| Crystal | Symmetry | System | Theory | Cleavage energy E_cl [J/m2] |
|---|---|---|---|---|
| Hf2 S3 Te1 | No. 12 | sheet, 2 layers | rVV10 | 0.40 |
| HfSnS2Te2 | P2/m | sheet, 1 layer | r²SCAN+D3(BJ) | 0.31 |